{"formula": "bare W(110)", "case": "reaction HfCl4 → HfCl4* (between the inhibitors) at a full inhibitor layer of butyl(dimethylamino)dimethylsilane (bound by SiMe2(nBu)(NMe2) → SiC8H20N* + ½ H2; 2.0 per nm²), less one molecule per cell,, 1.48 nm² cell, gas at 10 Pa", "xc": "transition-state theory on optB88-vdW//r²SCAN+rVV10", "remark": "not checked against measurements; from a constrained structure, not a true saddle; the top may be a constrained point on the way into the layer; with estimated vibrations", "Arrhenius activation energy E_a with the adsorbed state as initial state, T = 250 °C [eV]": 0.16, "log10 of the forward rate constant from the adsorbed state (s⁻¹) at 250 °C": 10.5, "log10 of the rate constant of the reverse reaction in s⁻¹ at 250 °C": -5.8, "log10 of the fraction of impinging molecules that react at 250 °C": -0.4}
{"formula": "C5H5* → cyclo[CCHCHCHCH]* + H* on Hf/N-terminated HfN(100)", "xc": "optB88-vdW//rev-vdW-DF2", "remark": "not checked against measurements; the program warned about an electronic state", "ΔE_rxn (species adsorbed separately) [eV]": 0.23}
{"formula": "the aqueous cleavage of the Ti-O bond of Ti(OH)3-OTi(OH)3 (a cluster model of TiO2) by HCl", "case": "3 further explicit waters, etchant at 1 mol/L, its parts already together, a path on which the metal first binds the new group", "xc": "ωB97M-V/SMD//B3LYP-D4", "remark": "this method missed its lab check; the metal has fewer neighbors than in many solids, so may react far more easily than its film; the metal may hold too few waters; ωB97M-V's barriers on metals are below measured ones; forms with a further bridge, which can be much lower, were left out", "ΔE‡_elec(gas) contribution to ΔG‡ (25 °C) [kJ/mol]": 42.9, "continuum solvation contribution to the Gibbs energy of activation at 25 °C [kJ/mol]": 19.0, "zero-point vibrational energy (ZPVE) contribution to the Gibbs energy of activation at 25 °C [kJ/mol]": -8.3, "ΔH_therm contribution to ΔG‡(25 °C) [kJ/mol]": 0.7, "-TΔS term in the Gibbs free energy barrier at 25 °C [kJ/mol]": -2.5}
{"formula": "anatase TiO2 with 1 Si for Ti in 8 formula units", "case": "(101) film at +2% biaxial strain, space group Cm, the ideal anatase cell's axes", "xc": "LDA", "remark": "the same calculation in r2SCAN+rVV10 missed its lab check; r2SCAN+rVV10 missed a lab check of how strain shifts anatase's soft mode", "soft TO mode frequency for E ∥ a [cm-1]": 288, "soft phonon frequency for polarization along b [cm-1]": 151, "soft-mode frequency along the c axis [cm-1]": 233, "ratio of the soft-mode dielectric strength to the ionic permittivity along a": 0.24, "soft-mode fraction of the ionic dielectric tensor component ε_ion,bb": 0.14, "fractional soft-mode contribution to ε_ion along c": 0.10}
{"formula": "gas-phase dissociation GeCl4(NMe3) → GeCl4 + NMe3", "xc": "PBE0-D3(BJ)//ωB97X-D3(BJ)", "remark": "not checked against measurements", "BDE at 0 K [eV]": 0.24}
{"formula": "reaction Ru(chd)* + O* → Ru* + cyclo[CH(O)CH2CH2CHCHCH]* on Ru(0001)", "case": "chd: 1,3-cyclohexadiene", "xc": "rev-vdW-DF2", "remark": "this method puts whole depositions too far uphill", "ΔE_rxn (species adsorbed separately) [eV]": 0.70}
{"formula": "gas-phase dissociative ionization e⁻ + acac → CH3C(O)CHCO⁺ + CH3 + 2 e⁻", "case": "parent molecule: the neutral radical of the acetylacetonato ligand", "xc": "PBE0-D3(BJ)//ωB97X-D3(BJ)", "remark": "not checked against measurements", "0 K thermochemical threshold energy [eV]": 10.65}
{"formula": "ZrO2 in the tetragonal P42/nmc structure with Zn replacing 3.12% of the cations, charge-balanced by vacancies on 1.56% of the O sites", "case": "in-plane cell vectors of the polar phase's (001) plane scaled by -2% biaxial strain, own orientation of lowest energy, one special quasi-random Zr31ZnO63 cell", "xc": "r²SCAN+rVV10", "mean atomic charge of Zn from Bader analysis [e]": 1.36, "mean atomic charge of Zr from Bader analysis [e]": 2.69, "mean atomic charge of O from Bader analysis [e]": -1.35}
{"formula": "α-cristobalite SiO2(101) with 4.9 single silanols per nm²", "case": "etch step (*NH)(*O)2SiF + CH3F(g) → (*NH)(*O)SiF2 + *OCH3 (CH3F breaking the Si-O back bond; NH in place of one of the site's O neighbours), 1.63 nm² cell", "xc": "r²SCAN+rVV10", "remark": "not checked against measurements", "pre-reaction adsorption energy (negative = favorable) [eV]": -0.46, "reaction energy ΔE_r (product relative to isolated reactants) [eV]": 0.98, "energy of reaction from isolated reactants to product at the most favorable site sampled [eV]": 0.18}
{"formula": "adsorbate-free Co (0001) facet", "case": "surface Co atom (bonded to 9 Co, and to C and Pt of the adsorbate; 0.2 Å above the adsorbate-free surface's top heavy atom; one of 2 alike) beside reacted Pt(MeCp)Me3 (split into C7H10Pt (on Co) and 2 × CH3 (on Co)), adsorption density 1.19 nm⁻²", "xc": "r²SCAN+rVV10", "remark": "other products may be lower", "shortest Co–Co bond [Å]": 2.42, "max. Co-Co bond distance [Å]": 2.55, "length of the Co-C bond to the adsorbed species [Å]": 2.15, "length of the Co-Pt bond to the adsorbed species [Å]": 2.67}
{"formula": "silicon-doped ZrO2, monoclinic P21/c polymorph, 6.25% cation-site doping", "case": "in-plane cell vectors of the polar phase's (111) plane scaled by +3% biaxial strain, own orientation of lowest energy, one special quasi-random Zr30Si2O64 cell", "xc": "GGA-PBEsol", "remark": "not checked against measurements", "mean static k value at fixed strain": 22.2, "strain-clamped static relative permittivity normal to the film, long axis at about 55° and twofold axis at about 55° to the normal, which lies in the obtuse angle": 21.8, "average high-frequency dielectric constant ε_∞": 5.33, "smallest principal value of ε_r^S (static)": 17.9, "second-largest principal static permittivity at constant strain": 23.8, "maximum principal static dielectric constant, strain-clamped": 25.0}
{"formula": "amorphous Si3N4 with surface densities of 4.3 NH2 and 4.3 NH per nm²", "case": "reaction phenol → OPh* + H* (by O-H scission, opening one of the surface's Si-N bonds), 1.16 nm² of surface per supercell", "xc": "r²SCAN+rVV10", "remark": "one patch of a glass that a learned potential made; the slab has a lower form", "H–N separation at the saddle point for the bond that forms [Å]": 1.02, "O–Si separation at the saddle point for the bond that forms [Å]": 2.34, "O–H separation at the saddle point for the bond that breaks [Å]": 2.26, "N–Si separation at the saddle point for the bond that breaks [Å]": 1.92, "minimum possible magnitude of the transition state's imaginary frequency [cm-1]": 134, "ZPE(TS) − ZPE(separated reactants) [eV]": 0.03}
{"formula": "clean NiAl(110)", "case": "S atom (bonded to 2 Ni and 2 Al of the surface) of reacted COS (split into CO (on Ni) and S (on Al and Ni)), adsorption density 1.08 nm⁻²", "xc": "r²SCAN+rVV10", "remark": "other products may be lower", "min. S-Ni bond length (to surface) [Å]": 2.25, "longest adsorbate–surface S–Ni bond [Å]": 2.26, "min. S-Al bond length (to surface) [Å]": 2.40, "longest adsorbate–surface S–Al bond [Å]": 2.47, "z − z(top heavy atom of the adsorbate-free surface) [Å]": 1.4}
{"formula": "gaseous Cu(NH2)2", "case": "name: diamidocopper", "xc": "binary-encounter-Bethe (BEB) theory on Hartree-Fock orbitals with an ωB97M-V threshold", "remark": "not checked against measurements; its ionization threshold is unsure; Hartree-Fock's electronic state may differ from DFT's", "total electron-impact ionization cross section at 10 eV [Å²]": 0.343, "total electron-impact ionization cross section at 12 eV [Å²]": 0.859, "total electron-impact ionization cross section at 15 eV [Å²]": 1.72, "total electron-impact ionization cross section at 20 eV [Å²]": 3.28, "total electron-impact ionization cross section at 30 eV [Å²]": 5.60, "total electron-impact ionization cross section at 50 eV [Å²]": 7.71}
{"formula": "interstitial Cd in a-SiCN:H with 39 at.% H", "case": "total cell charge 0, mean over cells of the lowest-energy site", "xc": "r²SCAN", "remark": "the glass is a bond-switching model", "net atomic charge of Cd from Bader analysis [e]": 0.17, "net magnetic moment (spin) [μB]": 0}
{"formula": "gas-phase dissociative electron attachment e⁻ + Rh(NMe2)3 → Rh(NMe2)2⁻ + NMe2", "xc": "PBE0-D3(BJ)//ωB97X-D3(BJ)", "remark": "not checked against measurements; a ground state's spin is unsure", "0 K thermochemical threshold energy [eV]": 1.44}
{"formula": "antipolar orthorhombic Pbca HfO2 with a silicon cation fraction of 6.25%", "case": "in-plane cell vectors of the polar phase's (001) plane scaled by +3% biaxial strain, own orientation of lowest energy, one special quasi-random Hf30Si2O64 cell", "xc": "LDA", "remark": "not checked against measurements", "E − E(monoclinic film) [meV per formula unit]": 120.4}
{"formula": "dissociative attachment process e + WClBr → Br + WCl⁻ in the gas phase", "xc": "ωB97M-V//ωB97X-D3(BJ)", "remark": "not checked against measurements; includes a large, rough spin-orbit shift; a ground state's spin is unsure", "0 K thermochemical threshold energy [eV]": 2.17}
{"formula": "4H-SiC", "sg": "P63mc", "case": "boron on the carbon site neighboring boron on the carbon site, global-minimum configuration found for each charge state", "xc": "DD-r²SCAN", "remark": "not checked against measurements", "relaxation volume in charge state 0 [Å^3]": 8.8, "dE_f/dε for biaxial strain in the (001) plane, tension positive, q = 0 [meV/%]": -124, "dE_f/dε for uniaxial stress ∥ [100] (ε > 0 in tension, q = 0, min. over orientations) [meV/%]": -136, "dE_f/dε for uniaxial stress ∥ [100] (ε > 0 in tension, q = 0, max. over orientations) [meV/%]": 124}
{"formula": "the reaction NBN* → BN* + N* on Rh(211)", "xc": "rev-vdW-DF2", "remark": "this method missed its lab check; the barrier may be too low, as DFT didn't follow the whole path", "intrinsic activation energy of the surface step, from the adsorbed reactant [eV]": 0.62}
{"formula": "Ba-substituted m-phase ZrO2 (P21/c) with a Ba cation fraction of 3.12% and a compensating O-vacancy fraction of 1.56%", "case": "in-plane cell vectors of the polar phase's (001) plane scaled by -2% biaxial strain, own orientation of lowest energy, one special quasi-random Zr31BaO63 cell", "xc": "r²SCAN+rVV10", "remark": "not checked against measurements", "ΔE vs. polar Pca21 film [meV per formula unit]": -12.7}
{"formula": "wurtzite AlN", "sg": "P63mc", "case": "vacancy of Al next to a vacancy of N, charge +3, spin 3/2, about Cs symmetry, nucleus: Al with 4 N at 1.87 to 1.89 Å, 1.89 Å from the atom with the most spin, mean of 2 alike, the higher in isotropic coupling's size of 2 such", "xc": "HSE", "remark": "a state with opposed spins is lower; the ground state is unsure; the isotropic part lacks core polarization", "aluminum-27 A-tensor principal value closest to zero [MHz]": -9.06, "principal ²⁷Al hyperfine coupling of second-largest magnitude [MHz]": -9.80, "largest-magnitude principal component of A(²⁷Al) [MHz]": -10.1}
{"formula": "L12 Al3Sc Σ5 (210)[001] STGB containing Ni substituted for Al", "case": "0.89 solute atoms/nm²", "xc": "RPBE", "remark": "not checked against measurements", "ΔE_seg, most stable site, referenced to the like site in bulk Al3Sc (negative for binding) [eV]": -0.81}
{"formula": "wurtzite AlN with Be on 16.7% of the cation sites and Ti on 16.7% of the cation sites", "case": "stress-free, one quasi-random Al32Be8Ti8N48 cell", "xc": "r²SCAN+rVV10", "volumetric mass density [g/cm3]": 3.373, "effective polar phonon wavenumber perpendicular to c [cm-1]": 615, "effective polar phonon frequency along the c axis [cm-1]": 512}